{"formula": "reaction MoCp2Cl2* → Mo(cyclo[CCHCHCHCH])CpCl2* + H* on Mo(110) precovered with 9.1 CO per nm²", "case": "1.75 nm² cell", "xc": "r2SCAN+rVV10//rev-vdW-DF2", "remark": "the same calculation in rev-vdW-DF2 missed its lab check on clean surfaces' barriers; any barrier to entering the layer is left out", "E_TS − E(gas-phase reactant) [eV]": -1.09}
{"formula": "surface step Ru(acac)3* → Ru(CH3C(O)CHC(CH2)O)(acac)2* + H* on a slab of Ru(0001) carrying 5.7 preadsorbed CO per nm²", "case": "1.59 nm² cell, acac: acetylacetonate", "xc": "rev-vdW-DF2", "remark": "this method missed its lab check on clean surfaces' barriers; any barrier to entering the layer is left out", "E_TS − E(gas-phase reactant) [eV]": -2.80}